Computed values

[LDA] Sc₃In₃AlN₇ (Cm), neutral missing Sc atom (v_{Sc}) (site 2 of 3), 28-atom cell, chemical potentials of the pure elements (remark: doubtful: it includes the strain energy of another functional's geometry): ΔE_f = 9.35 eV
[PBEsol] baddeleyite (ZrO₂), neutral missing O atom (v_{O}) (3-fold site), 24-atom supercell, Zr-rich conditions: ΔE_f = 0.96 eV
[SevenNet-0 (machine-learned potential)] SrRh2 (Fd-3m), neutral C interstitial, 24-atom cell, Sr-rich: ΔE_f = -0.57 eV
[PET-OMat-S (machine-learned potential)] Zr₃NbC₄ (R3̄m), neutral missing C atom (v_{C}) (next to 3 Nb and 3 Zr), 32-atom cell, chemical potentials of the pure elements: ΔE_f = 0.93 eV
[r²SCAN+D3(BJ)] TaMoS₂Se₂ (R3m), neutral antisite Ta on the Mo sublattice (Ta_{Mo}), 24-atom cell, chemical potentials of the pure elements: ΔE_f = -0.69 eV
[LDA] ordered In₀.₄Ga₀.₄Al₀.₂P (Cm), neutral missing P atom (v_{P}) (site 4 of 5), 30-atom cell, chemical potentials of the pure elements (remark: doubtful: it includes the strain energy of another functional's geometry): ΔE_f = 2.42 eV
[PBE] rock salt RbI, neutral Cu interstitial defect (Cuᵢ), 32-atom supercell, I-rich conditions: ΔE_f = 2.93 eV
[PBE] Mg₂AsH (P4/mmm), neutral interstitial H (Hᵢ), 32-atom cell, chemical potentials of the pure elements (remark: doubtful: it includes the strain energy of another functional's geometry): ΔE_f = 1.99 eV
[PBEsol] CoPt₂NiAl₄ (Amm2), neutral missing Co atom (v_{Co}), biaxial ε_∥ = +1.5%, (001) plane in the ordered lattice's basis, cell size 32 atoms, μ_i at pure-element values: ΔE_f = 0.72 eV
[rev-vdW-DF2] BaPbTi₂O₆ (I4mm), neutral Li interstitial defect (Liᵢ), 30-atom cell, chemical potentials of the pure elements (remark: doubtful: it includes the strain energy of another functional's geometry): ΔE_f = 0.12 eV
[r²SCAN+SOC] HfZrTi4N6 (C2/m), neutral Ti vacancy (site 1 of 2), 24-atom cell, from the pure elements (remark: doubtful: it includes the strain energy of another functional's geometry): ΔE_f = 3.24 eV
[rev-vdW-DF2] Rh3Si2 (P-3m1), neutral Rh vacancy (11-fold site), under -1% of biaxial strain in the (0001) plane, 30-atom cell, Si-rich (remark: doubtful: it includes the strain energy of another functional's geometry): ΔE_f = 0.95 eV
[PBE] PtZnGa₂Al₂ (R3m), neutral antisite Pt on the Zn sublattice (Pt_{Zn}), 24-atom cell, chemical potentials of the pure elements (remark: doubtful: it includes the strain energy of another functional's geometry): ΔE_f = -2.50 eV
[PET-MAD-S 1.6 (machine-learned potential)] B2 MgAu (Pm-3m), neutral Au-on-Mg antisite, 32-atom cell, Mg-rich: ΔE_f = 2.09 eV
[PBE] ZnCd₂Se₂Te (P3m1), neutral missing Se atom (v_{Se}) (next to 3 Cd and 1 Zn), 24-atom cell, chemical potentials of the pure elements (remark: doubtful): ΔE_f = 2.76 eV
[MACE-MPA-0 (machine-learned potential)] ZnSiO₃ (Cm), neutral missing Si atom (v_{Si}) (4-fold site), 30-atom cell, chemical potentials of the pure elements: ΔE_f = 9.22 eV
[PBEsol] MgZn₅O₆ (R3), neutral missing Zn atom (v_{Zn}) (site 1 of 3), 24-atom cell, chemical potentials of the pure elements: ΔE_f = 5.74 eV
[LDA] ScZnInO₄ (R3m), neutral missing Sc atom (v_{Sc}), 28-atom cell, chemical potentials of the pure elements: ΔE_f = 12.79 eV
[PBE] HfSiC2 (Cmc21), neutral O interstitial, under +1.5% of biaxial strain in the (10-10) plane (on the ordered crystal's own axes), 32-atom cell, from the pure elements (remark: doubtful: it includes the strain energy of another functional's geometry): ΔE_f = -1.63 eV
[r2SCAN] CrSiTe3, neutral Si-on-Cr antisite in a sheet, 30-atom cell, from the pure elements: ΔE_f = 1.78 eV
[r2SCAN] CoNiSi₄ (Imma), neutral missing Ni atom (v_{Ni}) (site 2 of 2), 24-atom cell, chemical potentials of the pure elements (remark: doubtful: it includes the strain energy of another functional's geometry): ΔE_f = 3.04 eV
[MACE-MPA-0 (machine-learned potential)] ordered TiGe₀.₅Si₀.₅O₄ (C2), neutral missing O atom (v_{O}) (site 1 of 4), 24-atom cell, chemical potentials of the pure elements: ΔE_f = 4.25 eV
[LDA] tetragonal WSi2 (I4/mmm), neutral Si-on-W antisite, 27-atom cell, Si-rich: ΔE_f = 3.37 eV
[r²SCAN+D3(BJ)] vacancy-ordered double perovskite Cs₂SnCl₆ (Fm3̄m), neutral missing Cs atom (v_{Cs}), 36-atom cell, chemical potentials of the pure elements (remark: doubtful: it includes the strain energy of another functional's geometry): ΔE_f = 6.53 eV
[rev-vdW-DF2] CdZnSeTe (Cm), neutral Se vacancy (next to 3 Cd and 1 Zn), 24-atom cell, from the pure elements (remark: doubtful: it includes the strain energy of another functional's geometry): ΔE_f = 2.28 eV
[PBEsol] WSTe (P3̄m1), neutral Li interstitial defect (Liᵢ), biaxial ε_∥ = -2.25%, (0001) plane in the ordered lattice's basis, cell size 24 atoms, μ_i at pure-element values (remark: doubtful: it includes the strain energy of another functional's geometry): ΔE_f = -0.86 eV
[LDA] Hf₂SnS₆ (P3̄m1), neutral missing S atom (v_{S}) (site 1 of 3), 36-atom cell, chemical potentials of the pure elements (remark: doubtful: it includes the strain energy of another functional's geometry): ΔE_f = 4.29 eV
[MACE-MPA-0 (machine-learned potential)] defect chalcopyrite CdAl2S4 (I-4), neutral Al vacancy (site 2 of 2), 35-atom cell, from the pure elements: ΔE_f = 6.21 eV
[r²SCAN+D3(BJ)] Au₅Cd₈ (I4̄3m), neutral missing Cd atom (v_{Cd}) (11-fold site), 26-atom supercell, Au-rich conditions (remark: doubtful: it includes the strain energy of another functional's geometry): ΔE_f = 0.42 eV
[r2SCAN] NbZr3O8 (Pmm2), neutral O vacancy (site 3 of 6), 24-atom cell, from the pure elements: ΔE_f = 5.46 eV
[r2SCAN] NbMoN2 (P-6m2), neutral Mo-on-Nb antisite, 48-atom cell, from the pure elements: ΔE_f = 1.81 eV
[r2SCAN] RuCuAl₄ (R3̄m), neutral antisite Cu on the Ru sublattice (Cu_{Ru}), 24-atom cell, chemical potentials of the pure elements: ΔE_f = 0.53 eV